DFT results

Cu3Al (space group #194), point defect H(i)^{0}, simulation box of 24 atoms by DFT-r2SCAN -> largest atomic shift in the host crystal 0.037 angstrom
(010) BiGaO3 surface (space group #26), 5.9-Å-thick slab by DFT (LDA) -> ionization potential 5.73 eV